First-principles data

Compound, Case, Functional, Remark, "Zr 3d5/2 binding energy (referenced to the vacuum level of the adsorbate-free surface, calibrated to one measured line) [eV]"
clean monoclinic ZrO₂(1̄11) slab, "surface Zr atom (bonded to 6 O, and to N of the adsorbate; 0.8 Å below the adsorbate-free surface's top heavy atom) beside intact adsorbed SiMe2(NMe2)2, at a coverage of 0.75/nm²", PBEsol ΔSCF on r2SCAN+rVV10 geometries, "its lab check passed, but had no case like this; its calibration, in a metal, may not carry over; less sure for a transition metal in a compound", 186.28